First-principles data

With DFT-HSE06, we obtain for K2MnPo2 in Ibam a calculated min. direct gap of 2.45 eV and a calculated band gap including spin-orbit coupling of 1.89 eV.